DFT results

r²SCAN run on ruthenium monoaluminide(111) slab [Pm-3m, #221], Ru termination, Ru site 1.42 Å deeper than the outermost atom, 15.5 Å slab with Al-terminated back face, cleaved at a 0.86 Å interplanar gap, geometry optimized with 1×1 periodicity (remark: r2SCAN probably overstates the clean faces' magnetism) finished: outward displacement from the bulk site = 0.13 Å, lateral displacement from the bulk site = 0.00 Å, Bader charge = -1.49 e, shortest Ru-Al distance = 2.53 Å, atomic magnetic moment = 0.68 μB
PBEsol run on titanium(III) nitride [Fm-3m, #225], kink in a ledge lying along [010] on the (100) surface plane, unreconstructed, from the vicinal (21 -1 5) surface with kinks 10.5 Å apart and terraces 8.8 Å wide, the sort of kink that has 0.5 fewer N atoms than the crystal and its terraces would have, for the Ti atom with 3 neighbours within 2.53 Å finished: outward displacement from the bulk site (normal to the vicinal surface) = -0.11 Å, mean change in its bond lengths from the bulk = -7.9 %, centre of its occupied d states (relative to the Fermi level) = -3.08 eV
PBEsol run on metallic rhodium [Fm-3m, #225], [011] step on the (100) surface, 8-fold coordinated Rh atom (neighbors within 3.20 Å) on the stepped (5 -1 1) surface with 6.7 Å wide terraces and unreconstructed single-layer steps finished: outward displacement from the bulk site (normal to the vicinal surface) = -0.09 Å, mean change in its bond lengths from the bulk = -1.4 %, centre of its occupied d states (relative to the Fermi level) = -2.44 eV
PBEsol run on tungsten silicide, [1-11] step on the (110) surface, C11b structure, unreconstructed, one layer high, from the vicinal (2 1 -1) surface with terraces 5.9 Å wide, second lowest-energy edge termination in PBEsol at midway chemical potentials, whose least coordinated atom is Si with 5 neighbours, with 1 more Si atom per period than the crystal and its terraces would have, for the Si atom with 5 neighbours within 3.13 Å finished: outward displacement from the bulk site (normal to the vicinal surface) = 0.12 Å, mean change in its bond lengths from the bulk = 1.6 %
PBEsol run on Co [Fm-3m], (100) surface, 15.6 Å slab, relaxed in the 1×1 cell, cut between atomic planes 1.73 Å apart, for the outermost Co atom finished: outward displacement from the bulk site = -0.05 Å, lateral displacement from the bulk site = 0.00 Å, Bader charge = 0.00 e, shortest Co-Co distance = 2.405 Å, atomic magnetic moment = 1.84 μB
PBEsol run on copper [Fm-3m, #225], open ledge with line direction [11-2] on the (111)-oriented surface, 11-fold coordinated Cu atom (neighbors within 3.03 Å) on the stepped (132) surface with 5.0 Å wide terraces and unreconstructed single-layer steps finished: outward displacement from the bulk site (normal to the vicinal surface) = 0.03 Å, mean change in its bond lengths from the bulk = -0.3 %, centre of its occupied d states (relative to the Fermi level) = -2.82 eV
PBEsol run on Mo [Im-3m], step along [001] on the (110) surface, unreconstructed, one layer high, from the vicinal (310) surface with terraces 4.4 Å wide, for the Mo atom with 8 neighbours within 3.25 Å finished: outward displacement from the bulk site (normal to the vicinal surface) = -0.21 Å, mean change in its bond lengths from the bulk = -3.3 %, centre of its occupied d states (relative to the Fermi level) = -2.22 eV
PBEsol run on CoSi2, A step (close-packed, with a square microfacet) on the (111) surface, fluorite structure, unreconstructed, terrace ending in a whole Si-Co-Si layer, one layer high, from the vicinal (112) surface with terraces 8.7 Å wide, lowest-energy edge termination in PBEsol at midway chemical potentials, whose least coordinated atom is Si with 5 neighbours, with 1 more Si atom per period than the crystal and its terraces would have, mean over the Co atoms with 7 neighbours within 2.76 Å finished: outward displacement from the bulk site (normal to the vicinal surface) = 0.02 Å, mean change in its bond lengths from the bulk = -0.9 %, centre of its occupied d states (relative to the Fermi level) = -2.31 eV
PBEsol run on nickel disilicide, close-packed step with a triangular microfacet (type B) between (111) terraces, fluorite structure, unreconstructed, terrace ending in a whole Si-Ni-Si layer, one layer high, from the vicinal (331) surface with terraces 7.7 Å wide, third lowest-energy edge termination in PBEsol at midway chemical potentials, whose least coordinated atom is Si with 4 neighbours, with 1 more Si atom per period than the crystal and its terraces would have, for the Si atom with 9 neighbours within 2.80 Å finished: outward displacement from the bulk site (normal to the vicinal surface) = 0.30 Å, mean change in its bond lengths from the bulk = 2.4 %
PBEsol run on nickel monoaluminide [Pm-3m, #221], step running parallel to [011] on Al-terminated (100) terraces, unreconstructed, one layer high, from the vicinal (3 -1 1) surface with terraces 6.1 Å wide, second lowest-energy edge termination in PBEsol at midway chemical potentials, whose least coordinated atom is Al with 6 neighbours, stoichiometric, for the Ni atom with 10 neighbours within 2.98 Å finished: outward displacement from the bulk site (normal to the vicinal surface) = -0.01 Å, mean change in its bond lengths from the bulk = -1.5 %, centre of its occupied d states (relative to the Fermi level) = -2.51 eV
PBEsol run on moly disilicide, [3-31] step on the (110) surface, C11b structure, unreconstructed, one layer high, from the vicinal (2 1 -3) surface with terraces 3.4 Å wide, for the Mo atom with 9 neighbours within 3.13 Å finished: outward displacement from the bulk site (normal to the vicinal surface) = -0.05 Å, mean change in its bond lengths from the bulk = -0.6 %, centre of its occupied d states (relative to the Fermi level) = -2.60 eV
r²SCAN run on diplatinum silicide(101) slab [I4/mmm, #139], 16.4 Å slab, relaxed in the 1×1 cell, cut between atomic planes 1.64 Å apart, with Pt outermost on both sides, for the Pt atom 1.44 Å below the outermost atom finished: outward displacement from the bulk site = -0.05 Å, lateral displacement from the bulk site = 0.18 Å, Bader charge = -0.67 e, shortest Pt-Si distance = 2.431 Å
PBEsol run on elemental ruthenium [P63/mmc, #194], [-12-10] step on the (10-10) surface, single-height step modelled by the stepped (30-31) surface without reconstruction, terraces 12.7 Å across ending in two closely spaced planes, edge termination ranked second in stability by PBEsol, whose most undercoordinated atom is 6-coordinate Ru, averaged across the 10-coordinate Ru atoms counting neighbours out to 3.15 Å finished: outward displacement from the bulk site (normal to the vicinal surface) = -0.01 Å, mean change in its bond lengths from the bulk = -0.8 %, centre of its occupied d states (relative to the Fermi level) = -3.06 eV
PBEsol run on metallic silver [Fm-3m, #225], [001] step on the (110) surface, unreconstructed monatomic step, vicinal (650) surface, terrace width 15.8 Å, averaged over Ag atoms with coordination number 11 (cutoff 3.44 Å) finished: outward displacement from the bulk site (normal to the vicinal surface) = 0.01 Å, mean change in its bond lengths from the bulk = -0.4 %, centre of its occupied d states (relative to the Fermi level) = -4.33 eV
PBEsol run on aluminium [Fm-3m, #225], [010] step on the (100) surface, 11-fold coordinated Al atom (neighbors within 3.41 Å) on the stepped (701) surface with 14.1 Å wide terraces and unreconstructed single-layer steps finished: outward displacement from the bulk site (normal to the vicinal surface) = -0.03 Å, mean change in its bond lengths from the bulk = -0.3 %
PBEsol run on iridium [Fm-3m, #225], densely packed, square-faceted A step on the (111) facet, 7-fold coordinated Ir atom (neighbors within 3.25 Å) on the stepped (335) surface with 8.6 Å wide terraces and unreconstructed single-layer steps finished: outward displacement from the bulk site (normal to the vicinal surface) = -0.14 Å, mean change in its bond lengths from the bulk = -2.3 %, centre of its occupied d states (relative to the Fermi level) = -2.85 eV
r²SCAN run on hafnium dioxide(001) slab [P21/c, #14], baddeleyite structure, axes a < b < c, β = 100°, 15.6 Å slab, relaxed in the 1×1 cell, cut between atomic planes 0.21 Å apart, with O outermost on both sides, for the outermost O atom finished: outward displacement from the bulk site = -0.13 Å, lateral displacement from the bulk site = 0.49 Å, Bader charge = -1.26 e, shortest O-Hf distance = 1.988 Å
r²SCAN run on barium titanium oxide(100) slab [P4mm, #99], tetragonal perovskite structure, 15.9 Å slab, relaxed in the 1×1 cell, cut between atomic planes 1.99 Å apart, with Ti and O outermost on one side and Ba and O on the other, on the side cut with Ba and O outermost, for the outermost O atom (remark: in r2SCAN the structure is unstable, or nearly so, even before it's strained; may depend on the slab's thickness) finished: outward displacement from the bulk site = -0.06 Å, lateral displacement from the bulk site = 0.01 Å, Bader charge = -1.34 e, shortest O-Ti distance = 1.883 Å
r²SCAN+rVV10 run on carbon(10-10) slab [P63/mmc, #194], graphitic structure, 17.0 Å slab, relaxed in the 1×1 cell, a cut that shares one atomic plane's atoms between the two sides, for the C atom 1.23 Å below the outermost atom (remark: may depend on the slab's thickness; r2SCAN probably overstates the clean faces' magnetism) finished: outward displacement from the bulk site = -0.03 Å, lateral displacement from the bulk site = 0.02 Å, Bader charge = -0.03 e, shortest C-C distance = 1.422 Å
r²SCAN run on CoAl [Pm-3m], (111) surface, 16.3 Å slab, relaxed in the 1×1 cell, cut between atomic planes 0.81 Å apart, with Al outermost on one side and Co on the other, on the side cut with Al outermost, for the Al atom 1.52 Å below the outermost atom (remark: r2SCAN probably overstates the clean faces' magnetism) finished: outward displacement from the bulk site = 0.10 Å, lateral displacement from the bulk site = 0.00 Å, Bader charge = 1.88 e, shortest Al-Co distance = 2.389 Å, atomic magnetic moment = 0.00 μB
r²SCAN run on lanthanum(III) oxide(0001) slab [P-3m1, #164], A-type structure, 18.4 Å slab, relaxed in the 1×1 cell, cut between atomic planes 1.79 Å apart, with O outermost on both sides, for the O atom 2.13 Å below the outermost atom finished: outward displacement from the bulk site = -0.01 Å, lateral displacement from the bulk site = 0.00 Å, Bader charge = -1.43 e, shortest O-La distance = 2.719 Å
r²SCAN run on carborundum(111) slab [F-43m, #216], slab thickness 20.1 Å, 1×1 cell, relaxed, interplanar spacing at the cleavage plane 1.89 Å, terminations Si and C, C side, outermost C site (remark: may depend on the slab's thickness) finished: outward displacement from the bulk site = -0.16 Å, lateral displacement from the bulk site = 0.00 Å, Bader charge = -2.20 e, shortest C-Si distance = 1.827 Å, atomic magnetic moment = 0.43 μB
r²SCAN+rVV10 run on boron nitride(0001) slab [P63/mmc, #194], layered hexagonal structure, 19.6 Å slab, relaxed in the 1×1 cell, cut between atomic planes 3.26 Å apart, with B and N outermost on both sides, for the outermost N atom finished: outward displacement from the bulk site = 0.03 Å, lateral displacement from the bulk site = 0.00 Å, Bader charge = -2.27 e, shortest N-B distance = 1.443 Å
PBEsol run on titanium [P63/mmc, #194], A-B-A-B sequence of close-packed steps on the (0001)-oriented surface, vicinal (01-19), 11.3 Å terraces, step height 1 ML, no reconstruction, avg. of 2 alternating steps, avg. over Ti sites with CN = 9 for r_cut = 3.41 Å finished: outward displacement from the bulk site (normal to the vicinal surface) = -0.05 Å, mean change in its bond lengths from the bulk = -0.5 %, centre of its occupied d states (relative to the Fermi level) = -1.09 eV